Simulation summary

With r2SCAN meta-GGA, we obtain for an O atom (bonded to 1 In and 3 Ga; 3.70 Å from the defect) at an O vacancy (charge +2; the missing O was bonded to 1 In, 1 Ga and 2 Zn; nearest metals Zn at 2.0 Å, Ga at 2.1 Å, Zn at 2.1 Å, In at 2.9 Å and Zn at 3.1 Å) in amorphous InGaZnO4 of low density (4.75 g/cm³) (remark: such values missed their lab check; a learned potential made the glass) an oxygen-17 quadrupolar coupling C_Q of 3.02 MHz and an electric field gradient asymmetry parameter of 0.21.
With PBEsol + Boltzmann transport with a constant mean free path, we obtain for CoGa3 in P42/mnm (r2SCAN-optimized geometry) (remark: not checked against measurements) a transverse Lorentz-force magnetoresistance Δρ/ρ (mean over three axes, B × MFP = 100 T nm) of 2.3 %, a transverse Lorentz-force magnetoresistance Δρ/ρ (mean over three axes, B × MFP = 1000 T nm) of 71 %, an orbital contribution to the longitudinal magnetoresistance at Bλ = 100 T nm, averaged over x, y and z of 1.8 % and an orbital contribution to the longitudinal magnetoresistance at Bλ = 1000 T nm, averaged over x, y and z of 38 %.
With PBEsol + Landauer transport, we obtain for the Σ9 (114)[1-10] symmetric tilt grain boundary in rock-salt TaC (remark: the same calculation in r2SCAN missed its lab check on pure metals' clean boundaries) an areal resistance of 1.72 fΩ m², a ⟨R⟩, average electron reflection probability of 63.9 % and a Landauer–Büttiker conductance per unit area of 0.3728 ×10¹⁵ S/m².
With optB88-vdW//rev-vdW-DF2, we obtain for Ru(tmm)(CO)3 adsorbed on Ru(10-11) (tmm: trimethylenemethane) (remark: the same calculation in rev-vdW-DF2 missed its lab check) an energy of adsorption (negative = exothermic) of -4.00 eV and a ΔE_form (ref. Ru(s), CH4(g), H2O(g), H2(g)) of 5.94 eV.